DFT results

[LAK on r²SCAN geometries] a-InGaZnO₄ obtained at a quenching rate of 3 K ps⁻¹, Ga atom (neighbours O at 1.80, 1.83, 1.83 and 1.89 Å; nearest metal Zn at 2.90 Å; 4.4 Å from the defect) at an O vacancy holding two H (charge +1; as H2; the missing O was bonded to 1 In, 1 Ga and 1 Zn; nearest metals In at 2.1 Å, Zn at 2.4 Å, Zn at 2.9 Å, Ga at 3.0 Å and Ga at 3.2 Å) (remark: a learned potential made the glass; it may ionize in a larger cell; this form is never the stable one in HSE06): local s spin magnetization inside the PAW sphere = 0.006 electrons, p component of the local spin magnetization in the PAW sphere = 0.006 electrons, d-orbital spin population in the atom's PAW sphere = 0.001 electrons